DFT results

amorphous Zr–Hf–Sc–O–N (20.3 at.% Zr, 14.4 at.% Hf, 4.3 at.% Sc, 31.1 at.% O and 29.9 at.% N); r2SCAN+rVV10 (remark: a learned potential made the glass); mass density ρ<sub>m</sub>: 7.088 g/cm^3; Young modulus: 156 GPa; average cation coordination number: 5.87; average bond length: 2.149 Å; formation energy E<sub>f</sub>: -2.69 eV per atom
amorphous Hf–La–Al–O–N (19.9 at.% Hf, 11.5 at.% La, 6.9 at.% Al, 49.9 at.% O and 11.7 at.% N); DFT-r2SCAN (remark: a learned potential made the glass); DC dielectric constant: 20.9
amorphous GeSbTe (atomic ratio Ge:Sb:Te = 10:43:47); r2SCAN with HSE06's shift (remark: a learned potential made the glass); refractive index at 1550 nm: 5.214
amorphous La88Si12 oxynitride with 22% N; r2SCAN+rVV10 (remark: a learned potential made the glass); mass density ρ<sub>m</sub>: 5.948 g/cm^3; Young modulus: 76.1 GPa; average cation coordination number: 5.85; average bond length: 2.409 Å; formation energy E<sub>f</sub>: -3.10 eV per atom
amorphous Al70B25Zr5 oxynitride with 23% N; DFT-r2SCAN (remark: a learned potential made the glass); DC dielectric constant: 8.41
amorphous Zr–Ti–Te–O (12.7 at.% Zr, 3 at.% Ti, 17.7 at.% Te and 66.7 at.% O); r2SCAN with HSE06's shift (remark: a learned potential made the glass); computed E<sub>Tauc</sub>: 3.90 eV; refractive index at 633 nm: 2.143
amorphous Ti–Hf–Zr–Si–O (18 at.% Ti, 8 at.% Hf, 5.7 at.% Zr, 1.7 at.% Si and 66.7 at.% O); DFT-r2SCAN (remark: a learned potential made the glass); DC dielectric constant: 23.6
amorphous Si–Y–O–N (24.9 at.% Si, 13.4 at.% Y, 45 at.% O and 16.6 at.% N); a learned potential; ρ<sub>mass</sub>: 3.605 g/cm^3; atomic density: 76.27 atoms/nm³; average cation coordination number: 4.90
amorphous Ge42As28Se30; DFT-r2SCAN (remark: a learned potential made the glass); DC dielectric constant: 18.9
amorphous InGaTe (atomic ratio In:Ga:Te = 18:8:74); r2SCAN with HSE06's shift (remark: a learned potential made the glass); refractive index at 1550 nm: 4.005
amorphous GeS (atomic ratio Ge:S = 18:82); r2SCAN with HSE06's shift (remark: a learned potential made the glass); refractive index at 1550 nm: 2.055
amorphous GeSiSe (atomic ratio Ge:Si:Se = 12:50:38); DFT-r2SCAN (remark: a learned potential made the glass); DC dielectric constant: 11.2